Calculated properties

When an In atom (bonded to 5 O; to 6 O without the defect; 2.41 Å from the defect) at an O vacancy (charge +2; the missing O was bonded to 3 In and 2 Zn; nearest metals In at 2.0 Å, In at 2.4 Å, Zn at 2.5 Å, Zn at 2.7 Å and In at 2.7 Å) in a-InZnO (In:Zn = 1:1) is calculated with r²SCAN (remark: such values missed their lab check, which had only other elements; a learned potential made the glass), the quadrupole coupling C_Q of ¹¹⁵In is -292 MHz and the field-gradient asymmetry η is 0.16.
We ran r²SCAN ΔSCF on r²SCAN+rVV10 geometries on a C atom (in C13H17HfO; bonded to 3 C and Hf; one of 2 alike) of the adsorbed product of the step N-H* + Hf(MeCp)2Me(OMe) → N-Hf(MeCp)2(OMe)* + CH4 on Si3N4(0001) (β phase, NH2: 6.0 nm⁻², NH: 6.0 nm⁻²) (adsorbed at an areal density of 0.67/nm²) (remark: not checked against measurements; the product may have lower forms) and found that its core-level C 1s binding-energy shift (relative to C bonded to 3 C and Hf in gaseous Hf(MeCp)2Me(OMe)) is -0.90 eV, its initial-state part of the C 1s shift (relative to C bonded to 3 C and Hf in gaseous Hf(MeCp)2Me(OMe)) is -0.08 eV and its final-state (screening) part of the C 1s shift (relative to C bonded to 3 C and Hf in gaseous Hf(MeCp)2Me(OMe)) is -0.82 eV.
When the etch step HF(g) → F (on 1 Mo) + H (on 2 Mo) (HF splitting its H-F bond, starting over Mo and S) on monolayer MoS2, with one top S in 16 missing (1.40 nm² cell) is calculated with HSE06-D3(BJ)//r²SCAN+rVV10 (remark: not checked against measurements), the adsorption energy before reaction (negative if bound) is -0.23 eV and the reaction energy (from the separated reactants to the product) is 0.01 eV.
We ran transition-state theory on RPBE//r²SCAN+rVV10 on the reaction GeH4(g) → GeH3* + H* (dissociative adsorption) at the two atoms of one dimer (bare Ge and bare Ge) on clean Si0.5Ge0.5(001)-(2×1) surface of a layer commensurate with the silicon lattice (−2.0% in-plane strain) (slab model with a 2.36 nm² lateral cell) (remark: r2SCAN+rVV10 missed its lab check on barriers; one random arrangement of the alloy) and found that its log10 of the rate of crossing the barrier in s⁻¹ (from the gas at 1 Torr, per free site, 400 °C) is -3.3, its log10 of the rate of crossing the barrier in s⁻¹ (from the gas at 1 Torr, per free site, 600 °C) is -1.8, its log10 of the rate of crossing the barrier in s⁻¹ (from the gas at 1 Torr, per free site, 800 °C) is -0.8 and its log10 of the rate of crossing the barrier in s⁻¹ (from the gas at 1 Torr, per free site, 1000 °C) is 0.0.
We ran RPBE ΔSCF on r²SCAN+rVV10 geometries on a C atom (in C5MoO5; bonded to O and Mo; one of 5 alike) of reacted Mo(CO)6 (split into C5MoO5 (on Ni and Si) and CO (on Ni)) on clean NiSi(010) (Pnma setting, b the shortest axis) (adsorbed at an areal density of 0.89/nm²) (remark: not checked against measurements; the thin slab distorts; the surface is metastable, as it has a lower form; other products may be lower) and found that its core-level C 1s binding-energy shift (relative to C bonded to O and Mo in gaseous hexacarbonylmolybdenum, after adding the adsorbate-free surface's work function) is -2.53 eV.
We ran PBE0-D3(BJ)/SMD//B3LYP-D4 on the aqueous cleavage of the Si-H bond of SiH3-H by OH⁻ (3 further explicit waters, etchant at 1 mol/L, an alternative to the lowest path found, associative path) (remark: this method missed its lab check) and found that its Gibbs energy barrier at 25 °C (largest rise from the reactants or any minimum reached first) is 74.0 kJ/mol.
When a Ge dangling bond back-bonded to three Ge atoms near the GeO2/Ge(001) interface (0.9 Å into the Ge from interface 1, total charge +1, reaction: Ge-H + H in a bond of the channel → bare Ge + H2) is calculated with r²SCAN (remark: one path at one site in one model; an end point may not be fully relaxed; the path dips below its end; the reactants have a lower arrangement; a lower spin state wasn't relaxed; not checked against measurements), the reaction energy (final less initial state) is 0.10 eV.
We ran r²SCAN on the Cu-doped (10-13)[1-210] symmetric tilt grain boundary in hcp Ru (GB solute coverage = 1.5 atoms nm⁻²) (remark: this method missed its lab check) and found that its segregation energy from its most stable site in bulk Ru (negative if bound) (most stable site) is -0.60 eV.
When (001)-oriented polar orthorhombic Hf0.5Zr0.5O2 (space group Pca2_1) between short-circuited (110)-oriented tungsten electrodes (8 cation planes thick, ordered alloy, bcc W strained to fit the film, abrupt single-domain model, polarization counted from cubic fluorite, with W in place of all the outermost cations and 1 O added for each outermost cation at its top interface, polarized away from the top interface) is calculated with PBEsol on r²SCAN+rVV10 geometries (remark: not checked against measurements; the film became distorted at an interface), the shift of the top interface's electron barrier from the stoichiometric interface's is 0.60 eV.
We ran HSE06 on r²SCAN geometries on a Zn atom (bonded to 5 O; 3.33 Å from the defect) at an O vacancy holding one H (charge -1; as H on metal; the missing O was bonded to 2 In and 1 Zn; nearest metals In at 1.7 Å, In at 2.1 Å, Zn at 2.1 Å, In at 3.4 Å and In at 3.5 Å) in a-In–Ga–Zn–O with cation ratio In:Ga:Zn = 4:2:3 (remark: such values missed their lab check; a learned potential made the glass; metals trap two of the electrons, and in HSE06 such forms are almost never as stable as charge +1) and found that its quadrupole coupling C_Q of ⁶⁷Zn is 20.4 MHz.
When the gas-phase reaction cyclo[C(CH2CH3)CH2CH2CH2CH] → cyclo[C(CH2CH3)CHCH2CHCH] + H2 is calculated with ωB97M(2)//PBE0-D3(BJ) (remark: the same calculation in ωB97M-V missed its lab check on main-group barriers), the activation enthalpy at 298 K (one step) is 249.3 kJ/mol.
We ran PBE0-D3(BJ)//ωB97X-D3(BJ) on the gas-phase dissociative electron attachment e⁻ + InMe2(OMe) → InMe2⁻ + OCH3 (remark: not checked against measurements) and found that its thermochemical threshold energy at 0 K is 2.01 eV.
When a Ga atom (with a share of the trapped electrons; neighbours O at 1.85, 1.91 and 1.95 Å; nearest metal In at 2.75 Å; 1.55 Å from the defect) at an O vacancy (charge 0; the missing O was bonded to 2 In, 1 Ga and 1 Zn; nearest metals Ga at 1.6 Å, In at 1.7 Å, Zn at 2.1 Å, In at 2.5 Å and In at 3.5 Å) in a-In–Ga–Zn–O with cation ratio In:Ga:Zn = 2:3:1 is calculated with LAK ΔSCF on r²SCAN geometries (remark: not checked against measurements; a learned potential made the glass), the core-level Ga 2p binding-energy shift (relative to its element's mean in the defect-free film) is -0.77 eV.
When Mo(N(CH3)2) adsorbed on Mo(110) precovered with 10.7 O per nm² (slab area 1.12 × 10⁻¹⁴ cm² per cell) is calculated with rev-vdW-DF2 (remark: the layer rearranges into a higher form than its reference, and a lower one may exist; the layer has a lower arrangement that the search missed), the longest C-N bond length within the adsorbate is 1.48 Å.
When the band of the symmetric C-H stretch of CH3 bonded to Ga (2 modes per cell) at the reacting site after the step O-H* + GaMe3 → O-GaMe2* + CH4 on hydroxylated (101) face of α-cristobalite SiO2 with 4.9 OH nm⁻² present as single silanols (computational cell 1.6 nm² in area) is calculated with r²SCAN+rVV10 (remark: the product may have lower forms), the mean length of the stretching bonds is 1.093 Å and the Cartesian force constant between the bond's two atoms (along the bond) is 30.5 eV/Å².
We ran optB88-vdW//rev-vdW-DF2 on the elementary step CH3CH(CH3)O* + * → CH3CHCH3* + O* on Al3Ti(110) with Al termination (remark: not checked against measurements) and found that its reaction energy (each species adsorbed separately) is -0.78 eV.
When the reaction Ni(tmeda)Cl2* → Ni(CH3N(CH3)CH2CHN(CH3)CH3)Cl2* + H* on Si-terminated NiSi2(111) (tmeda: tetramethylethylenediamine) is calculated with rev-vdW-DF2 (remark: this method puts whole depositions too far uphill), the reaction energy (each species adsorbed separately) is 0.71 eV.
When a Ga atom (neighbours O at 1.83, 1.85 and 1.88 Å; H at 1.60 Å; nearest metal Ga at 3.10 Å; 1.6 Å from the defect) at an O vacancy holding one H (charge 0; as H on metal; the missing O was bonded to 2 In and 2 Ga; nearest metals Ga at 1.9 Å, Ga at 2.1 Å, In at 2.2 Å, In at 2.6 Å and Ga at 3.4 Å) in amorphous In-Ga oxide (In:Ga = 2:1) is calculated with HSE06 on r²SCAN geometries (remark: not checked against measurements; a learned potential made the glass; it may ionize in a larger cell; this method's Ga and In couplings were 30 to 70% too small in two measured radicals; the isotropic part lacks core polarization; this form is never the stable one in HSE06), the isotropic ⁶⁹Ga hyperfine coupling is 356 MHz, the principal ⁶⁹Ga hyperfine value (smallest in size) is 340 MHz, the principal ⁶⁹Ga hyperfine value (middle in size) is 340 MHz and the principal ⁶⁹Ga hyperfine value (largest in size) is 387 MHz.
When the reaction CuHCl(g) + e⁻ → CuH⁺(g) + Cl⁻(g) + e⁻ is calculated with r²SCAN-D4//ωB97X-D3(BJ) (remark: not checked against measurements), the thermochemical threshold energy at 0 K is 8.56 eV.
We ran DD-r²SCAN on a Ni atom occupying an Al lattice site (Ni_Al) in w-aluminum nitride (total magnetic moment 3 μB for q = 0 and 2 μB for q = -1) and found that its mass-weighted displacement ΔQ between the charge states (0/-1) is 0.89 amu^½ Å and its largest displacement of an atom between the charge states (0/-1) is 0.12 Å.
We ran ωB97M-V/SMD//B3LYP-D4 on Si-Sn bond breaking by F⁻(aq) in SiGeSn modeled as a Si(OH)3-SnH3 cluster (3 additional explicit water molecules, 1 M etchant, associative mechanism) (remark: this method missed its lab check; in ωB97M-V/SMD it lies below a neighboring minimum, so is no barrier from that side) and found that its Gibbs energy of the second transition state relative to the separated reactants (Si-Sn breaks, 25 °C) is 12.0 kJ/mol.
We ran ωB97M-V//r²SCAN+rVV10 on SiF4 on pristine rutile-type TiO2(110) (coverage 0.87 per nm², reacted: split into SiF3 (on O and Ti) and F (on Ti), 1 Si-F bond opened) (remark: not checked against measurements; depends on the slab's thickness; other products may be lower) and found that its reactive adsorption energy from the gas (negative if exothermic) is -1.71 eV.
When the reaction Ir(acac)3* + H* → Ir(acac)2* + Hacac* on Si-terminated IrSi(011) (axes b < a < c) (Hacac: acetylacetone (enol), acac: acetylacetonate) is calculated with harmonic transition-state theory on rev-vdW-DF2 (remark: this method missed its lab check on barriers; only an estimate, as no saddle converged), the log10 of the forward rate constant in s⁻¹ (200 °C, per site at unit coverages) is -6.0, the log10 of the forward rate constant in s⁻¹ (300 °C, per site at unit coverages) is -2.6, the log10 of the forward rate constant in s⁻¹ (400 °C, per site at unit coverages) is -0.1 and the log10 of the backward rate constant in s⁻¹ (300 °C, per site at unit coverages) is -28.5.
We ran DD-RSH-CAM on an Ir atom occupying a Si lattice site (Ir_Si) in 3C-silicon carbide and found that its distance from the Ir atom to its nearest neighbour, C (charge +1) is 1.96 Å, its displacement of the Ir atom from the lattice site (charge +1) is 0.01 Å, its distance from the Ir atom to its nearest neighbour, C (charge 0) is 2.00 Å, its displacement of the Ir atom from the lattice site (charge 0) is 0.01 Å, its distance from the Ir atom to its nearest neighbour, C (charge -1) is 2.01 Å and its displacement of the Ir atom from the lattice site (charge -1) is 0.01 Å.
When an O vacancy with added H and F near the interface of amorphous HfO2 on amorphous InGa3Zn2O8 (0.7 Å into the amorphous InGa3Zn2O8 from interface 1) is calculated with TASK (remark: one site in one model; shallow levels aren't counted; the passivant doesn't stay bonded at the defect), the stable charge with the Fermi level at the VBM of amorphous InGa3Zn2O8 is 2 e and the stable charge with the Fermi level at the CBM of amorphous InGa3Zn2O8 is 0.00 e.
We ran r²SCAN on r²SCAN+rVV10 geometries on a free-standing (-111) slab of monoclinic (P21/c) ZrO2 with 3 cation layers (H2O uptake: 4 per 44 Å² per face) (remark: the same calculation in r2SCAN+rVV10 missed its lab check) and found that its surface energy (mean of both faces, relative to the crystal and free H2O at 0 K) is -0.4 J/m2 and its energy change from the bare film (per H2O taken up, negative if favorable) is -1.076 eV.
We ran transition-state theory on r²SCAN+rVV10 on the reaction Si-N + NH3 → Si-NH2 + H-N of one molecule with one Si-N bond in a-Hf2Si2O5N2 (at one 1.78 Å bond picked for a low transition state and for a low product, with the attacked Si bonded to 3 O and 1 N, and the leaving N to 3 Si at angles of 116° and 120° to the bond) (remark: not checked against measurements; a learned potential made the glass; rough, as the saddle's unstable mode wasn't resolved; no tunnelling or back reaction) and found that its log10 of the prefactor in s⁻¹ (including the zero-point term, 25 °C) is 13.0, its log10 of the prefactor in s⁻¹ (including the zero-point term, 400 °C) is 12.9 and its log10 of the prefactor in s⁻¹ (including the zero-point term, 900 °C) is 12.9.
When As on Al's site in alpha-Al2O3 [R-3c] (neutral, 1e20 defects/cm³) is calculated with PBEsol (partly with r²SCAN force constants) + T-matrix and Boltzmann transport (remark: the same calculation in r2SCAN missed its lab check), the mean phonon-defect scattering rate (2 THz) is 0.81 ns⁻¹, the mean phonon-defect scattering rate (3 THz) is 6.2 ns⁻¹, the mean phonon-defect scattering rate (4 THz) is 54 ns⁻¹, the mean phonon-defect scattering rate (6 THz) is 150 ns⁻¹, the mean phonon-defect scattering rate (8 THz) is 130 ns⁻¹ and the mean phonon-defect scattering rate (12 THz) is 130 ns⁻¹.
We ran RPBE on Zr substituting for Al at the Σ3 (112)[1-10] symmetric tilt grain boundary in NiAl with the CsCl structure (1 solute atom per 0.80 nm²) (remark: not checked against measurements) and found that its segregation energy from a substitutional site in bulk NiAl (negative if bound) (most stable site) is -0.14 eV.
When the gas-phase dissociation Zr(OEt)4⁻ → Zr(OEt)3⁻ + OEt is calculated with ωB97M-V//ωB97X-D3(BJ) (remark: not checked against measurements; a structure keeps a stray imaginary mode; the ion is at best metastable), the dissociation energy at 0 K is 4.07 eV.
We ran r²SCAN+rVV10 on the reaction Si-O + HF → Si-F + H-O of one molecule with one Si-O bond in amorphous Zn2SiO4 (at one 1.65 Å bond picked as typical, with the attacked Si bonded to 4 O, and the leaving O to 1 Si and 2 Zn at angles of 117° and 134° to the bond) (remark: this method missed its lab check on reaction energies; a learned potential made the glass; other bonds change too; the search is unsure in glasses with a metal) and found that its reaction energy (from the free gas and the empty glass, negative if favourable) is -0.15 eV.
When N(CH3)2 on the mixed cobalt/silicon-terminated CoSi (100) surface is calculated with r²SCAN+rVV10//rev-vdW-DF2 (remark: the same calculation in rev-vdW-DF2 missed its lab check; the slab's lower magnetic state isn't used), the formation energy (against CH4(g), NH3(g) and H2(g)) is 0.90 eV.